Calculated properties

* Ba5Ca3Cd2 (space group P1): MACE-MPA-0 (machine-learned potential) formation energy -0.10 eV per atom